Calculated properties

| Formula | Case | Functional | Remark | Excess specific resistance relative to the clean boundary [fΩ m²] | Area-normalized resistance [fΩ m²] | R̄ [%] | Landauer conductance per unit cross-sectional area [×10¹⁵ S/m²] |
|---|---|---|---|---|---|---|---|
| F at the Σ3 (112) coherent twin (symmetric tilt about [1-10]) in bcc W | substituting for W, 2.71 solute atoms per nm² | LAK + Landauer transport | the same calculation in r2SCAN missed its lab check on pure metals' clean boundaries; may not be converged | 0.59 | 1.69 | 55.3 | 0.3266 |
| O-doped Σ5 (001) twist grain boundary of fcc Rh | interstitial, 2.77 solute atoms per nm² | r2SCAN + Landauer transport | this method missed its lab check on pure metals' clean boundaries; may not be converged | 0.006 | 0.404 | 49.0 | 1.214 |
| Zn at the Σ5 (310)[001] symmetric tilt grain boundary in fcc Ir | substituting for Ir, 4.28 solute atoms per nm² | PBEsol + Landauer transport | the same calculation in r2SCAN missed its lab check on pure metals' clean boundaries; the solute changed the boundary's structure; may not be converged | -0.068 | 0.716 | 59.6 | 0.8320 |